{"formula": "CoFeCaSiGe", "sg": "No. 99", "xc": "DFT (PBEsol)", "V/N [Å3/atom]": 15.2}
{"formula": "CdMg₂I₆", "sg": "No. 12", "case": "under 8 GPa pressure", "xc": "rMS-RPBEl", "m_e* [mₑ]": 0.49}
{"formula": "Li₂RbAsCl₆", "sg": "No. 148", "xc": "r2SCAN meta-GGA", "V/N [Å3/atom]": 27.4}
{"formula": "Bi₂NaS₃F", "sg": "No. 11", "xc": "HSE06 hybrid DFT", "computed bandgap [eV]": 2.46}
{"formula": "InPtTi₆", "sg": "No. 200", "xc": "HSE06 hybrid DFT", "heat of formation [eV atom⁻¹]": -0.41}
{"formula": "ReWTe4", "sg": "P-3m1", "xc": "r2SCAN+SOC", "computed bandgap [eV]": 0.00}
{"formula": "NaLiCa2I6", "sg": "R3", "xc": "r2SCAN meta-GGA", "m_e* [mₑ]": 0.87}
{"formula": "scheelite WSrO₄", "case": "biaxially strained by -3.6% in the (110) plane", "observed": "unstrained WSrO4 (scheelite, I41/a): a = 5.417, c = 11.951 Å; unstrained WSrO4 (tetragonal, I41/a): density 6.372 g/cm³ (X-ray)", "xc": "HSE06 hybrid DFT", "lattice constant c [angstrom]": 11.57, "density [g/cc]": 6.510, "mean nearest-neighbour (NN) spacing [angstrom]": 1.906, "minimum first-shell coordination distance d_min of Sr [angstrom]": 2.522, "largest Sr–ligand distance in the first coordination shell [angstrom]": 2.687, "strain along the (110) plane normal [%]": 3.111}
{"formula": "InB3N2P2", "sg": "Pmm2", "case": "+3% biaxial strain in the (010) plane, other dimensions held", "xc": "rev-vdW-DF2", "median optical transition energy [eV]": 1.885, "strain energy [meV per atom]": 40.03, "average in-plane stress (σ_xx + σ_yy)/2 (tensile > 0) [GPa]": 14.19}
{"formula": "Mg₂CaP₂", "sg": "No. 139", "xc": "HSE06 hybrid DFT", "computed bandgap [eV]": 1.02}
{"formula": "Bi₂Se₃", "sg": "No. 12", "case": "under 3 GPa pressure", "observed": "Bi2Se3 (tetradymite, R-3m) at ambient pressure: band gap 0.27 eV (298 K)", "xc": "sX-LDA", "computed bandgap [eV]": 0.42}
{"formula": "TaO2", "sg": "P-3m1", "xc": "SCAN+rVV10", "density of electronic states g(E) within roughly 0.2 eV on either side of the Fermi level [states/eV per atom]": 0.691, "mean Fermi speed [10⁵ m/s]": 3.178}